fluorinated (001)-oriented m-HfO₂ slab with 7.6 bridge-bonded F atoms per nm², F atom (bonded to Hf of the surface) of reacted MoF6 (split into F5Mo (on Hf and O) and F (on Hf)), coverage 0.95 per nm² / PBEsol ΔSCF on r2SCAN+rVV10 geometries (remark: its lab check passed, but had no case like this; one of several forms of this termination; the surface is metastable, as it has a lower form; other products may be lower) / binding energy E_b of the fluorine 1s level with respect to the vacuum level of the surface without adsorbates (calibrated to one measured line) 689.91 eV
otherwise H-covered Si(001)-2×1, reaction P(SiH3)3(g) → P(SiH3)2* + SiH3* (dissociative adsorption) at neighbouring atoms of two dimers in one row (bare Si and bare Si), 2.36 nm² cell / r2SCAN+rVV10 / P-Si bond length of the newly formed bond in the product 2.28 Å / d(Si-Si) of the new bond, product 2.34 Å
Al₈SbAs₇ [F4̄3m, #216], Al-site B (B_Al), an ordered alloy, on the 16e site with 3 As + 1 Sb neighbours at a mean 2.49 Å, in the growth that favours it most, with chemical potentials relative to the elements of -0.12 eV for B and -0.54 eV for Al / r2SCAN with HSE06 band edges (remark: not checked against measurements) / defect formation energy at the valence band maximum (q = 0) 1.52 eV / E_form (E_F at midgap) 1.52 eV
bare GaAs(110) facet, reaction WF6 → WF5* + F* (dissociative adsorption), 1.35 nm² cell / HSE06-D3(BJ)//r2SCAN+rVV10 (remark: r2SCAN+rVV10 missed its lab check on barriers) / activation energy from the adsorbed state 0.52 eV / apparent barrier referenced to separated reactants -0.06 eV / reverse barrier 0.38 eV / overall barrier height, largest energy difference between any state and a later, higher one 0.52 eV
bare rutile SnO₂(110), ordered monolayer of the phosphonic acid C6H7O3P (R-PO(OH)2 → RPO3H* + H*, R = phenyl, H* on a surface anion), 3.11 molecules per nm², 2 per cell / rev-vdW-DF2 (remark: not checked against measurements; sensitive to the slab's thickness; a proton has passed between the heads, so the equation gives their average form) / per-molecule reaction energy ΔE_r (from the uncoated surface and gaseous reactant, ΔE_r < 0 favorable) -3.50 eV / areal reaction energy ΔE/A (uncoated surface and gas as reference, ΔE < 0 favorable) -10.9 eV/nm²
β-Ga₂O₃:Se (C2/m) with [Se] = 3.2×10²¹ cm⁻³ (5.56% of the O sites), periodic array of neutral dopants, site beside 3 Ga (1 of them tetrahedral), at the undoped r2SCAN lattice, no spin-orbit coupling / HSE06 on r2SCAN geometries (remark: not checked against measurements) / doping-induced conduction band edge shift (aligned at the host cores) 0.255 eV / retained spectral weight at the conduction band minimum (CBM) 92 % / CBM weight on Se 3.1 %
yttrium and phosphorus co-doped tetragonal-phase Hf₀.₅Zr₀.₅O₂ (P42/nmc), at 6.25% and 6.25% of cation sites, respectively, stress-free, one quasi-random Hf14Zr14Y2P2O64 cell / hybrid DFT (HSE06) (remark: the same calculation in r2SCAN+rVV10 missed its lab check; the tetragonal cell is distorted, and is tetragonal only on average; linear only in small fields) / mean strain-clamped static permittivity, electronic plus ionic 32.9 / minimum principal value of the static relative permittivity tensor at fixed strain 22.9 / intermediate principal static dielectric constant (strain-clamped) 34.2 / maximum principal static dielectric constant, strain-clamped 41.6
wurtzite AlN [P63mc], B on Al's site next to Mg on Al's site, charge 0, spin 1/2, about Cs symmetry, nucleus: N with 4 Al at 1.88 to 1.89 Å, 2.9 Å from the atom with the most spin, mean of 2 alike / hybrid DFT (HSE06) / PAW-sphere p spin population of the atom 0.029 electrons